Calculated properties

[DFT-PBEsol] Ag solute at the Σ5(210)[001] STGB in fcc Rh, areal solute density 1/0.81 nm⁻² (remark: the same calculation in r2SCAN missed its lab check): segregation energy from a substitutional site in bulk Rh (negative if bound) (most stable site) = -0.79 eV